Simulation summary

## trigonal Al₄PAs₂Sb(112̄0) (P3m1), t_film = 10.2 Å
PBE0@PBE results
computed smallest valence-to-conduction band gap at the same k-point: 2.522 eV

## α-Sn(110), H-terminated 9.4 Å slab
WC results
computed smallest valence-to-conduction band gap at the same k-point: 0.477 eV
observed: bulk Sn (α (gray tin), Fd-3m): band gap = 0.0 eV (zero-gap)

## trigonal In₅AlN₆(101̄0) (P31m), t_film = 15.8 Å
HSE06@PBE results
computed smallest valence-to-conduction band gap at the same k-point: 1.233 eV

## tetragonal KH₂N(100) (P4₂/ncm), t_film = 5.0 Å
r²SCAN results
computed smallest valence-to-conduction band gap at the same k-point: 2.566 eV